DFT results

Task: estimate the PBEsol+DMFT result for Fe2CoPtNi2 (space group P4mm).
Answer: highest long-lived on-site d-electron moment in the paramagnetic (PM) phase 2.357 μ_B and maximum short-time (τ = 0) d-shell moment 2.669 μ_B

Q: What does PBEsol give for the (110) surface of NbRuRhAl (space group P4mm) (8.5 Å film)?
A: The theoretical energy band gap is 0.00 eV.